Computed values

Task: estimate the PET-OMat-S (machine-learned potential) result for LaRu2SiGeN (space group I4mm) (remark: doubtful: the cell and its end members may not have kept one structure).
Answer: alloy formation enthalpy from the I4/mmm parent compounds LaRu2Si2N and LaRu2Ge2N 1.831 meV atom⁻¹